{"compound": "cubic K2PtBr6", "space_group": "Fm-3m", "system": "(331) surface, ending in 2 Br (out of KBr3) over KBr (out of KBr3) and Pt, from the bulk band edges", "method": "HSE06 hybrid DFT", "ionization potential [eV]": 7.3}
{"compound": "WS2", "space_group": "P63/mmc", "system": "Ni migration by the interstitial mechanism, bulk 2H, charge 0", "method": "HSE06 hybrid DFT", "migration barrier within the (0 0 1) plane [eV]": 1.24}
{"compound": "K2LiInAs2", "space_group": "Cmce, no. 64", "system": "antisite Li on the In sublattice", "method": "r2SCAN+rVV10 with HSE06 band edges", "remark": "further charges may be stable", "(-1/-2) thermodynamic transition level above the valence band edge [eV]": 0.53, "(-1/-2) thermodynamic transition level below the conduction band edge [eV]": 0.88}
{"compound": "monoclinic zirconium dioxide", "space_group": "P2_1/c, no. 14", "system": "complex formed by Nb replacing Zr and interstitial O", "method": "r2SCAN meta-GGA", "remark": "Nb_Zr–O_i(+1) is lower with its parts further apart", "(+2/+1) thermodynamic transition level above the valence band edge [eV]": 0.33, "(+1/-1) thermodynamic transition level above the valence band edge [eV]": 1.34}
{"compound": "ScRh3Si7", "space_group": "R-3c", "system": "dilute Co solute", "method": "r2SCAN meta-GGA", "remark": "it replaces Rh; with a chemical potential of -1.72 eV for the replaced atom", "impurity solution energy relative to its pure element [eV]": -0.81}
{"compound": "Sm2CoScO6", "space_group": "P2_1/c, no. 14", "system": "Zr replacing Sc", "method": "HSE06 hybrid DFT", "remark": "further charges may be stable; 4f levels left out", "(+1/0) thermodynamic transition level above the valence band edge [eV]": 3.33, "(+1/0) thermodynamic transition level below the conduction band edge [eV]": 0.97}
{"compound": "Ta2Te3", "space_group": "C2/m, no. 12", "system": "neutral Te vacancy, site 4i at 0.4 0 0.03, Te-rich", "method": "r2SCAN+rVV10", "defect formation enthalpy ΔH_f [eV]": 2.5}
{"compound": "Mg3TeO6", "space_group": "R3", "system": "N on O's site, site 9b at 0.04 0.7 0.77", "method": "r2SCAN with HSE06 band edges", "(+1/0) thermodynamic transition level above the valence band edge [eV]": 1.38, "(+1/0) thermodynamic transition level below the conduction band edge [eV]": 3.66, "(0/-1) thermodynamic transition level above the valence band edge [eV]": 3.04, "(0/-1) thermodynamic transition level below the conduction band edge [eV]": 1.99}
{"compound": "layered perovskite strontium orthotitanate", "system": "F replacing O, site 4e at 0 0 0.16, in the growth that favours it most", "method": "r2SCAN with HSE06 band edges", "remark": "Its formation energy is below zero at every Fermi level, so either the crystal takes up this defect in bulk, or a competing phase that would limit it isn't listed", "formation energy with the Fermi level at midgap [eV]": -1.93}
{"compound": "Ba3SrBiO6", "space_group": "R-3", "system": "Bi and Sr on each other's sites, charge: 0", "method": "r2SCAN meta-GGA", "ΔE for site exchange of a nearby atom pair [eV]": 0.22}
{"compound": "yttrium heptatantalate (YTa7O19)", "space_group": "P-6c2, no. 188", "system": "neutral O vacancy, site 4h at 1/3 2/3 0.17, O-rich", "method": "r2SCAN meta-GGA", "defect formation enthalpy ΔH_f [eV]": 4.7}
{"compound": "Ag2ZnIn2S5", "space_group": "Cm, no. 8", "system": "Mg replacing In, site 2a at 0.81 0 0.8, in the growth that favours it most", "method": "r2SCAN with HSE06 band edges", "formation energy in the 0 charge state with the Fermi level at the valence band maximum [eV]": 0.49, "formation energy in the -1 charge state with the Fermi level at the valence band maximum [eV]": 0.60}
{"compound": "Y6P2TeSe3 (001)", "space_group": "C2/m, no. 12", "system": "terminated by a half layer of Te over Y", "method": "r2SCAN meta-GGA", "electron work function [eV]": 3.7}
{"compound": "GdMoO4Cl (110)", "space_group": "C2/m, no. 12", "system": "terminated by Cl over O, from the bulk band edges", "method": "r2SCAN meta-GGA", "E_vac − E_CBM [eV]": 5.5}
{"compound": "strontium scandate (SrSc2O4)", "space_group": "Cmcm, no. 63", "system": "(130) facet, terminated by SrO over 2 O, from the bulk band edges", "method": "HSE06 hybrid DFT", "E_vac − E_CBM [eV]": 1.0}
{"compound": "chalcopyrite zinc silicon arsenide", "system": "antisite Si on the Zn sublattice", "method": "DD-RSH-CAM", "(+2/+1) thermodynamic transition level above the valence band edge [eV]": 1.09, "(+2/+1) thermodynamic transition level below the conduction band edge [eV]": 0.68, "(+1/0) thermodynamic transition level above the valence band edge [eV]": 1.33, "(+1/0) thermodynamic transition level below the conduction band edge [eV]": 0.44}